Calculated properties

hexagonal Zr2ZnAgIn2 in #187
functional: DFT (PBEsol)
volume: 19.5 Å³ per atom

tetragonal YScIn2N4 in #139, under 4 GPa
functional: HSE06 hybrid DFT
lattice constant a: 4.650 Å
lattice constant c: 9.255 Å
density: 6.962 g/cm³
mean distance to the nearest neighbour: 2.282 Å
shortest distance from In to its first shell of neighbours: 2.314 Å
longest distance from In to its first shell of neighbours: 2.327 Å

scheelite LuNbO4 in I41/a
functional: r2SCAN meta-GGA
remark: doubtful
electron effective mass: 2.32 electron masses

tetragonal CaZnGa3 in #119
functional: HSE06 hybrid DFT
remark: without LO-TO splitting
highest zone-center phonon: 245 cm⁻¹

monoclinic POF in #4
functional: rVV10
remark: without LO-TO splitting
highest zone-center phonon: 862 cm⁻¹

Mg5S4Se in R3m
functional: DFT (PBEsol)
volume: 23.2 Å³ per atom

epsilon-InSe, +3.38% shear, axes [1-100] and [0001]
functional: DFT-LDA
energy relative to the unstrained cell: 1.115 meV/atom
shear stress: 0.363 GPa

tetragonal ordered Mg0.5Zn0.5SnAs2 in #82
functional: HSE06 hybrid DFT
calculated smallest direct gap: 0.944 eV
hole mass (harmonic mean over directions): 0.170 m_e